r2SCAN meta-GGA gives TlAgBeF4 (No. 11) an absolute value of the nuclear quadrupole coupling constant of beryllium of 0.043 MHz and a highest nuclear quadrupole resonance frequency of beryllium of 0.022 MHz. HSE06 hybrid DFT predicts that RbGd(SO4)2 (No. 13) has a calculated energy gap of 7.56 eV. r2SCAN meta-GGA gives Mn2Ni9Ge (No. 123) an interband contribution to ε2 at 0.5 eV of 44, an interband contribution to ε2 at 0.75 eV of 37, an interband contribution to ε2 at 1 eV of 37, an interband contribution to ε2 at 1.25 eV of 35, an interband contribution to ε2 at 1.5 eV of 29 and an interband contribution to ε2 at 2 eV of 28. r²SCAN+rVV10 predicts that RbNaMgBr4 (No. 11) has a volume of 32.3 Å^3/atom. r2SCAN meta-GGA gives HfFe4B4 (P42/nmc) a density of states at the Fermi level of 0.29 per eV per atom. r2SCAN meta-GGA gives Cs3Ir2O6 (No. 148) an E_form of -1.25 eV per atom. r2SCAN meta-GGA gives Ti5CuSb2 (No. 140) a number of electrons in occupied 3d states per Ti atom of 3.0, a centre of gravity of the occupied Ti 3d states with respect to the Fermi energy of -1.37 eV, a number of electrons in occupied 3d states per Cu atom of 9.6, a centre of gravity of the occupied Cu 3d states with respect to the Fermi energy of -3.38 eV, a number of electrons in occupied 5s states per Sb atom of 1.5 and a centre of gravity of the occupied Sb 5s states with respect to the Fermi energy of -10.44 eV. r²SCAN+rVV10 predicts that Bi2Se2S (No. 160) has a bulk modulus B of 34 GPa. r2SCAN meta-GGA predicts that PdPt4Zn (P-1) has a volume of 14.9 Å^3/atom. r2SCAN meta-GGA predicts that V2CrGa (No. 123) has a volume of 13.6 Å^3/atom. r²SCAN+rVV10 gives kapellasite (Cu3Zn(OH)6Cl2) a hole effective mass in the ab plane of 1.7 mₑ. r²SCAN+U gives Na2Sc2VO6 (No. 12) an E_form of -2.97 eV per atom.